DFT results

formula; space group; method; remark; result
KRbS; #194; MACE-MPA-0 (machine-learned potential); doubtful: the cell is unstable against strain in DFT; "elastic tensor component C11 30.41 GPa; elastic tensor component C12 33.57 GPa; elastic tensor component C13 8.14 GPa; elastic tensor component C33 26.52 GPa; elastic tensor component C44 11.62 GPa"
Ca2O6RuSc; #225; PBEsol; "not the ground state; doubtful"; "elastic tensor component C11 337.8 GPa; elastic tensor component C12 80.63 GPa; elastic tensor component C44 -46.90 GPa"
GeSe3Sn2; #156; PBEsol; -; "elastic tensor component C11 99.70 GPa; elastic tensor component C12 25.19 GPa; elastic tensor component C13 35.34 GPa; elastic tensor component C33 60.98 GPa"
LaRu2Al2; I4/mmm; PBEsol; doubtful: the cell is unstable against strain in DFT; "elastic tensor component C11 130.2 GPa; elastic tensor component C12 151.0 GPa; elastic tensor component C13 64.04 GPa; elastic tensor component C33 167.7 GPa; elastic tensor component C44 9.97 GPa"
Ca2SiTe4; #121; PET-MAD-S 1.6+D3(BJ) (machine-learned potential); doubtful: the cell is unstable against strain in DFT; "elastic tensor component C11 25.73 GPa; elastic tensor component C12 8.07 GPa; elastic tensor component C13 8.07 GPa; elastic tensor component C33 10.63 GPa; elastic tensor component C44 -2.42 GPa"
PbS4Sc2; #166; rVV10; -; "elastic tensor component C11 54.97 GPa; elastic tensor component C12 24.50 GPa; elastic tensor component C13 18.14 GPa; elastic tensor component C33 33.31 GPa; elastic tensor component C44 -1.13 GPa"
CuNiRhSn; #216; PET-OMat-S (machine-learned potential); doubtful: the cell is unstable against strain in DFT; "elastic tensor component C11 130.5 GPa; elastic tensor component C12 174.7 GPa; elastic tensor component C44 78.86 GPa"
O4Pb2Si; #139; PBEsol; doubtful: the cell is unstable against strain in DFT; "elastic tensor component C11 186.3 GPa; elastic tensor component C12 102.6 GPa; elastic tensor component C13 58.69 GPa; elastic tensor component C33 97.61 GPa; elastic tensor component C44 -6.21 GPa"
O4PbZr; #88; PET-OMat-S (machine-learned potential); -; "elastic tensor component C11 304.2 GPa; elastic tensor component C12 103.0 GPa; elastic tensor component C13 84.49 GPa; elastic tensor component C33 215.2 GPa; elastic tensor component C44 25.46 GPa"
MgAuZn2Se4; I-42m; PBEsol; doubtful: the cell is unstable against strain in DFT; "elastic tensor component C11 50.26 GPa; elastic tensor component C12 66.56 GPa; elastic tensor component C13 56.25 GPa; elastic tensor component C33 87.00 GPa; elastic tensor component C44 20.00 GPa"
CuGe2MnPd; #119; SevenNet-l3i5 (machine-learned potential); -; "elastic tensor component C11 64.30 GPa; elastic tensor component C12 147.7 GPa; elastic tensor component C13 96.32 GPa; elastic tensor component C33 176.8 GPa; elastic tensor component C44 -65.39 GPa"
AgGa2AsSe2; I-4m2; BEEF-vdW; -; "elastic tensor component C11 84.83 GPa; elastic tensor component C12 20.52 GPa; elastic tensor component C13 38.12 GPa; elastic tensor component C33 74.24 GPa; elastic tensor component C44 -0.83 GPa"
Cd2CoNi; #123; SevenNet-0 (machine-learned potential); doubtful: it relaxed to a cell whose proportions differ from the given one's by over 8%; "elastic tensor component C11 157.1 GPa; elastic tensor component C12 49.35 GPa; elastic tensor component C13 99.31 GPa; elastic tensor component C33 133.2 GPa; elastic tensor component C44 46.06 GPa"
MnRuAuAl; F-43m; PET-OMat-S (machine-learned potential); doubtful: the cell is unstable against strain in DFT; "elastic tensor component C11 146.9 GPa; elastic tensor component C12 173.8 GPa; elastic tensor component C44 89.68 GPa"
HgMgYZn2; #119; HSE06; doubtful: the cell is unstable against strain in DFT; "elastic tensor component C11 55.16 GPa; elastic tensor component C12 83.87 GPa; elastic tensor component C13 51.06 GPa; elastic tensor component C33 100.9 GPa; elastic tensor component C44 39.21 GPa"
Cl6Cs3In; #148; PET-OMAD-S (machine-learned potential); -; "elastic tensor component C11 23.95 GPa; elastic tensor component C12 14.82 GPa; elastic tensor component C13 9.01 GPa; elastic tensor component C33 14.53 GPa; elastic tensor component C44 3.09 GPa; largest normal-mode wavenumber at the simulation cell's Brillouin-zone center 264.8 cm^-1"
RuAuZnSn; F-43m; MACE-MPA-0 (machine-learned potential); doubtful: the cell is unstable against strain in DFT; "elastic tensor component C11 110.6 GPa; elastic tensor component C12 137.0 GPa; elastic tensor component C44 23.93 GPa"
CaTe6Zn5; #156; MACE-MPA-0 (machine-learned potential); -; "elastic tensor component C11 61.68 GPa; elastic tensor component C12 28.85 GPa; elastic tensor component C13 23.78 GPa; elastic tensor component C33 75.95 GPa; elastic tensor component C44 -13.28 GPa"
AgAuNi2; #225; MACE-MPA-0 (machine-learned potential); -; "elastic tensor component C11 124.8 GPa; elastic tensor component C12 135.6 GPa; elastic tensor component C44 92.04 GPa"
ordered In0.5Al0.5Ge; #123; PBEsol; -; "elastic tensor component C11 47.04 GPa; elastic tensor component C12 73.40 GPa; elastic tensor component C13 49.63 GPa; elastic tensor component C33 67.64 GPa; elastic tensor component C44 16.87 GPa"
Mo2NiPdTi8; #139; PET-OMat-S (machine-learned potential); doubtful: the cell is unstable against strain in DFT; "elastic tensor component C11 170.5 GPa; elastic tensor component C12 112.1 GPa; elastic tensor component C13 103.2 GPa; elastic tensor component C33 177.8 GPa; elastic tensor component C44 -75.14 GPa"
Na2TlPO4; I-42m; PBEsol; doubtful: the cell is unstable against strain in DFT; "elastic tensor component C11 106.0 GPa; elastic tensor component C12 31.81 GPa; elastic tensor component C13 42.44 GPa; elastic tensor component C33 58.81 GPa; elastic tensor component C44 -30.19 GPa"
F4LiMgTl; #107; SevenNet-l3i5 (machine-learned potential); -; "elastic tensor component C11 80.19 GPa; elastic tensor component C12 20.38 GPa; elastic tensor component C13 19.44 GPa; elastic tensor component C33 55.25 GPa; elastic tensor component C44 -8.96 GPa"
LuO2Rb; #166; PBEsol; doubtful: the cell is unstable against strain in DFT; "elastic tensor component C11 162.6 GPa; elastic tensor component C12 40.66 GPa; elastic tensor component C13 20.11 GPa; elastic tensor component C33 248.6 GPa; elastic tensor component C44 -29.06 GPa"
KLiO; #216; PBEsol; doubtful: the cell is unstable against strain in DFT; "elastic tensor component C11 87.15 GPa; elastic tensor component C12 21.09 GPa; elastic tensor component C44 -131.2 GPa"
As2La2Ni; #139; MACE-MPA-0 (machine-learned potential); -; "elastic tensor component C11 104.5 GPa; elastic tensor component C12 57.68 GPa; elastic tensor component C13 -12.14 GPa; elastic tensor component C33 83.42 GPa; elastic tensor component C44 -23.88 GPa"
AuNi2W; #119; EAM (force field); -; "elastic tensor component C11 86.74 GPa; elastic tensor component C12 232.4 GPa; elastic tensor component C13 151.8 GPa; elastic tensor component C33 263.1 GPa; elastic tensor component C44 50.98 GPa"
Ag4F5Li; #87; PBEsol; doubtful: the cell is unstable against strain in DFT; "elastic tensor component C11 111.6 GPa; elastic tensor component C12 112.0 GPa; elastic tensor component C13 57.38 GPa; elastic tensor component C33 72.41 GPa; elastic tensor component C44 17.51 GPa"
MgNa2Se4Si; #121; MACE-MPA-0 (machine-learned potential); -; "elastic tensor component C11 31.08 GPa; elastic tensor component C12 27.33 GPa; elastic tensor component C13 14.34 GPa; elastic tensor component C33 87.81 GPa; elastic tensor component C44 0.09 GPa"
Br2Cs2F4Ge; #139; LDA; -; "elastic tensor component C11 41.12 GPa; elastic tensor component C12 13.72 GPa; elastic tensor component C13 17.66 GPa; elastic tensor component C33 28.93 GPa; elastic tensor component C44 -3.66 GPa; largest normal-mode wavenumber at the simulation cell's Brillouin-zone center 567.8 cm^-1"
ordered Rb0.5Li0.5Br; #129; PBEsol; doubtful: the cell is unstable against strain in DFT; "elastic tensor component C11 16.87 GPa; elastic tensor component C12 32.38 GPa; elastic tensor component C13 4.83 GPa; elastic tensor component C33 32.42 GPa; elastic tensor component C44 4.66 GPa"
KClF2; P63/mmc; PET-MAD-S 1.6 (machine-learned potential); -; "elastic tensor component C11 30.47 GPa; elastic tensor component C12 12.83 GPa; elastic tensor component C13 15.81 GPa; elastic tensor component C33 27.94 GPa; elastic tensor component C44 -3.79 GPa"